Co2Ni (Pnma, orthorhombic) by r²SCAN => crystal density 9.15 g/cm³, energy above the convex hull of competing phases 23 meV per atom, cohesion energy 4.70 eV per atom, density of states at the Fermi level 0.84 per eV per atom
BaGeTeO6 (P-6c2) by r²SCAN => crystal density 5.46 g/cm³, energy above the convex hull of competing phases -62 meV per atom, cohesion energy 4.76 eV per atom